Simulation summary

ωB97X-D3(BJ) gives gaseous W(CO)4(py)⁻ (doublet, anion of: tetracarbonyl(pyridine)tungsten) a Hirshfeld charge on the W atom of 0.13 e, a least positive Hirshfeld charge on one carbonyl ligand of -0.23 e, a most positive Hirshfeld charge on one carbonyl ligand of -0.13 e, a Hirshfeld charge on the pyridine ligand of -0.41 e, a Hirshfeld spin population on the W atom of 0.09 and a Hirshfeld spin population on each carbonyl ligand of 0.01.